Calculated properties

compound  case  functional  remark  result
reaction Al(Me-amd)(CH3)* → Al(CH3)* + Me-amd* on Ru(10-11)  Me-amd: N,N'-dimethylacetamidinate  RPBE//rev-vdW-DF2  this method puts whole depositions too far uphill  reaction energy with each species adsorbed separately -0.36 eV
the gas-phase ion-pair formation e⁻ + InH2(hmds) → InH2⁺ + hmds⁻ + e⁻  hmds: bis(trimethylsilyl)amido  B2GP-PLYP-D3(BJ)//ωB97X-D3(BJ)  not checked against measurements  E_th (thermochemical, 0 K) 7.71 eV
Sr-doped m-Hf₀.₅Zr₀.₅O₂ (P21/c), 3.12 cat% Sr, with 1.56% compensating O vacancies  clamped to the polar phase's (001) plane at -1% biaxial strain, in its own lowest orientation, one quasi-random Zr16Hf15SrO63 cell  r2SCAN+rVV10  -  ECN of O 3.4; mean interatomic distance from O to its bonded neighbors 2.124 Å
a-InGaZnO₄ at a low density of 5.24 g/cm³  10 O atoms (those within 4 Å of the defect) at interstitial H (charge -1; as H on metal; nearest metals Ga at 1.6 Å, Zn at 1.7 Å, In at 3.3 Å, Ga at 3.4 Å and In at 3.4 Å)  r2SCAN meta-GGA  not checked against measurements; a learned potential made the glass; usually not the lowest form at this charge; without the cell's charged background, about 0.2 eV higher per unit of positive charge  average initial-state O 1s BE shift vs. the same atoms in the defect-free cell -0.09 eV
phosphorus-doped Si₃Ge (space group P-4m2) at a dopant concentration of 1.5×10²¹ cm⁻³ (4.17% of the silicon sites)  ordered alloy, periodic array of neutral dopants, site beside 4 Si, at the undoped r2SCAN lattice, site symmetry -42m, no spin-orbit coupling  r2SCAN meta-GGA  the same calculation in HSE06 missed its lab check; another form is close in energy, and other methods may prefer it; the sampled k-points may miss some valleys  optical effective mass m*_opt of the dopant-free host with as many extra electrons and a uniform neutralizing background 0.461 m₀; unscreened plasma energy E_p of the undoped host with an equal conduction-electron density on a uniform positive background 2.12 eV
hcp Ru(0001) / 14.3 O atoms per nm² / CsCl-type RuAl(110) junction  listed from the bottom up, matched at 15:8 surface cells, strained by up to 2%, close-packed rows parallel  LDA + Landauer transport  the same calculation in r2SCAN missed its lab check on sharp joins of pure metals; an idealized interface; may not be converged; its magnetic state is unsure; a lower structure may exist  spin-up areal resistance 4.48 fΩ m²; spin-down resistance-area product 4.48 fΩ m²
amorphous Y2Si2O7  reaction Si-O + H2O → Si-OH + H-O of one molecule with one Si-O bond, lowest found in a search over such bonds  PBE0-D3(BJ) on r2SCAN+rVV10 geometries  barely checked against measurements; a learned potential made the glass; probably about 0.2 eV too low, to judge by coupled cluster on molecules; the search is unsure in glasses with a metal; the molecule may have easier ways to react; the attacked bond doesn't fully break; includes a lasting rearrangement of the glass; a higher saddle may lie on the way  E(TS) − E(free molecule) − E(empty glass) -0.10 eV
Al  averaged over orientations, single crystal with fully diffuse surfaces  RPBE + a Boltzmann size-effect model  not checked against measurements  resistivity of a 5 nm wide square wire at 295 K 12.3 uOhm cm; resistivity of a 10 nm wide square wire at 295 K 7.46 uOhm cm; resistivity of a 20 nm wide square wire at 295 K 4.96 uOhm cm; resistivity of a 50 nm wide square wire at 295 K 3.45 uOhm cm
planar-constrained hexagonal h-GaN with 4.17% of the cations replaced by Ca and 4.17% by Si  stress-free, one quasi-random Ga44Ca2Si2N48 cell  DFT (PBEsol)  the same calculation in HSE06 missed its lab check  calculated electronic band gap (counting any defect levels) 1.37 eV
adsorbed SiH₄ on the Si-terminated (011) surface of MnP-type RhSi (axis convention b < a < c)  -  rev-vdW-DF2  -  ΔZPE_ads 0.02 eV; Bader net charge Q_ads 0.03 e; adsorption-induced work function change at a coverage of one adsorbate per 1.58 nm² 0.03 eV; highest-frequency harmonic mode of the adsorbate 2124 cm⁻¹
splitting of Si(GeH₃)(OH)₂-GeH₃ (model cluster for SiGe) at its Si–Ge bond by aqueous HF with two etchant molecules taking part  3 further explicit waters, etchant at 1 mol/L, its parts already together, associative path  PBE0-D3(BJ)/SMD//B3LYP-D4  this method missed its lab check  product-complex free energy at 25 °C, referenced to the free reactants -77.4 kJ/mol
adsorbed layer of (CH₃)₃CN on Si-terminated NbSi₂(101̄2)  1.53 nm² cell  optB88-vdW//rev-vdW-DF2  not checked against measurements  average formation energy per adsorbate at a coverage of 0.7 nm⁻², relative to gas-phase CH₄, NH₃ and H₂ 1.41 eV; average formation energy per adsorbate at a coverage of 1.3 nm⁻², relative to gas-phase CH₄, NH₃ and H₂ 1.42 eV; average formation energy per adsorbate at a coverage of 2.0 nm⁻², relative to gas-phase CH₄, NH₃ and H₂ 1.45 eV; average formation energy per adsorbate at a coverage of 2.6 nm⁻², relative to gas-phase CH₄, NH₃ and H₂ 1.55 eV; average formation energy per adsorbate at a coverage of 3.3 nm⁻², relative to gas-phase CH₄, NH₃ and H₂ 1.76 eV; average formation energy per adsorbate at a coverage of 3.9 nm⁻², relative to gas-phase CH₄, NH₃ and H₂ 2.02 eV
pre-reaction complex of the gas-phase protolysis WCl₅ + (CH₃)₃CNH₂ → W((CH₃)₃CNH)Cl₄ + HCl  doublet  r2SCAN-D4//ωB97X-D3(BJ)  not checked against measurements; strong spin-orbit coupling is left out  relative enthalpy ΔH at 298 K (isolated reactants taken as zero) -122.4 kJ/mol
MoOCl4 adsorbed on bare NiAl(110)  coverage 1.08 per nm², intact  vdW-DF2  the same calculation in r2SCAN+rVV10 missed its lab check; at best metastable, as a reacted form is lower in r2SCAN+rVV10  electronic adsorption energy ΔE_ads, exothermic negative -2.39 eV
HfF4(100) with one added HfF4 unit  reaction Hf(acac)3* + F* + Sn(acac)2(g) → Hf(acac)4* + SnF(acac)(g) at the added Hf atom (originally bonded to 6 F), 1.52 nm² cell  RPBE//r2SCAN+rVV10  not checked against measurements; a state may be metastable; crowded by its periodic images  reaction energy ΔE for taking up the ligand 0.73 eV
tBuOH adsorbed on a free monolayer of MoS2  coverage 0.72 per nm², intact  ωB97M-V//r2SCAN+rVV10  not checked against measurements  electronic adsorption energy ΔE_ads, exothermic negative -0.40 eV